First-principles data

At the LAK level, MoFe2B4 in Immm (-1.5% uniaxial strain along [001]) (remark: doubtful: the cells may be in different spin or electronic states, so their differences needn't come from the stated change) shows a DOS within ~0.2 eV of EF of 0.413 states/eV per atom, a spin polarization ratio near the Fermi energy of -16.69 % and a maximum spin magnetic moment on a single atom of 1.603 Bohr magnetons.

According to GGA-PBEsol, a 2D sheet of GaS (+3% biaxial strain in its plane) (remark: doubtful) has a hole eff. mass (directional harmonic avg.) of 2.091 m_0.